compound & symmetry & measured & method & result \\
\hline
La$_2$Rh$_3$PdGe$_4$ & #115 & - & DFT (r2SCAN) & atomic volume 18.9 Å³/atom \\
Ir$_7$Pt$_9$BeSi$_7$ & #160 & - & DFT (r2SCAN) & formation energy per atom -0.69 eV atom⁻¹ \\
YTaRu4Sn2 & P4/mmm & - & DFT (r2SCAN) & bulk elastic modulus 198 GPa \\
rock salt titanium(III) nitride & #225 & shear modulus 210 GPa (polycrystal, 298 K), Young's modulus 345 GPa & DFT (r2SCAN) & shear modulus μ 202 GPa; Young's modulus 495 GPa \\